1. Pt3Zr2Se10 (C2/m): r2SCAN+D3(BJ) computed smallest direct gap 0.736 eV
2. rhombohedral europium oxyfluoride: PBEsol+SOC net magnetic moment 1.99 μB/atom
3. Sc6C2Bi3 (I4/mmm): PET-OMat-S (machine-learned potential) elastic constant C44 25.05 GPa, Poisson's ratio (Hill average) 0.276, longitudinal speed of sound in a polycrystal 4.348 km/s, transverse speed of sound in a polycrystal 2.420 km/s, elastic Debye temperature 286.0 K
4. MnZnFe4O8 (F-43m), Pt substituting for Fe, 1 in 8: r2SCAN+rVV10 (remark: doubtful: the average over energy may be far from the value at the Fermi level itself, and can even change the other way) density of states within about 0.4 eV of the Fermi level 0.268 states/eV per atom, spin polarisation near the Fermi level -75.41 %
5. K2BaThS4 (P2/m), neutral Ba vacancy, 32-atom cell: r2SCAN meta-GGA net spin moment of the cell 2 μB, largest spin moment on one atom 0.285 μB
6. La2Ir3RhGe4 (P-4m2), neutral Ir-on-Ge antisite (site 3 of 3), 30-atom cell: optB88-vdW density of states within about 0.4 eV of the Fermi level 0.559 states/eV per atom
7. Zn2SrK2SeS3 (Cm): r2SCAN meta-GGA energy of mixing from K2SrZn2S4 and K2SrZn2Se4 in the C2/m structure -3.203 meV/atom
8. Fe3TiC (Pm-3m), neutral carbon-site vacancy, 35-atom simulation cell: r2SCAN meta-GGA mean outward shift of the defect site's first shell of neighbours -0.068 Å, largest shift of a host atom 0.097 Å
9. Sn4Pt4Ba3 (I-42m), lanthanum-on-barium substitution, 1 out of 9: HSE06 hybrid DFT (remark: doubtful: it includes the strain energy of another functional's geometry) substitution energy -0.53 eV
10. In4Se3S (Pm), neutral Se vacancy (site 1 of 3), 32-atom cell, from the pure elements: r2SCAN+D3(BJ) formation energy 2.48 eV
11. ordered Sn0.4375Ge0.3125Si0.25 (P1), neutral tin-on-germanium antisite (next to 1 Ge and 3 Sn), 32-atom simulation cell: HSE06 hybrid DFT computed gap between filled and empty levels 0.090 eV
12. Al8Fe4Nd (I4/mmm): rMS-RPBEl density of states within about 0.4 eV of the Fermi level 0.573 states/eV per atom, spin polarisation near the Fermi level -21.77 %, largest spin moment on one atom 2.696 μB
13. Ta3W4Mo (P4/mmm), (110) surface, 11.3 Å film: DFT (PBEsol) work function 4.79 eV
14. Ni2SnS3 (P-3m1): GAM (remark: doubtful: it relaxed to a cell whose proportions differ from the given one's by over 8%) net magnetic moment 0.17 μB/atom
15. ReGaSi (P4/nmm), (110) surface, 4.5 Å film: HSEsol (remark: doubtful: it includes the strain energy of another functional's geometry) surface energy 2.59 J/m2
16. SnFeAg2SeS3 (Pmn21): r2SCAN meta-GGA (remark: not the ground state; doubtful: the gap is so narrow that the bands may be crossed or inverted) computed band gap 0.14 eV
17. PtTl2Cl5Br (I4mm): HISS computed smallest direct gap 3.390 eV
18. WGe2 (tungsten digermanide) (I4/mmm), palladium-on-tungsten substitution, 1 out of 9: r2SCAN meta-GGA lattice constant a 3.335 Å, lattice constant c 8.204 Å, mean distance from the doped site to its 10 nearest neighbours 2.745 Å, change in volume per atom 0.948 %
19. InSb5Te9 (P3m1), neutral Te vacancy (site 4 of 9), 45-atom cell: HSE06 hybrid DFT computed widest gap near the Fermi level 0.217 eV, computed gap between filled and empty levels 0.217 eV
20. TiAl3 (titanium trialuminide) (I4/mmm), platinum-on-aluminum substitution (site 4 of 5), dopant: Pt, 8.33%: HSE06 hybrid DFT density of states within about 0.4 eV of the Fermi level 0.377 states/eV per atom
21. Al5NiTi (P4/mmm): DFT (PBEsol) density of states within about 0.4 eV of the Fermi level 0.483 states/eV per atom
22. Hf2Ge (I4/mcm): HSEsol density of states within about 0.4 eV of the Fermi level 0.278 states/eV per atom
23. PdCoLa2C (P4/mmm), zinc-on-palladium substitution, 1 out of 6: HSE06 hybrid DFT density of states within about 0.4 eV of the Fermi level 0.405 states/eV per atom
24. Zn3Cd2S3Se2 (Imm2), (100) surface, d_slab = 7.9 Å: HSEsol+SOC (remark: doubtful: it includes the strain energy of another functional's geometry) surface energy 0.44 J/m2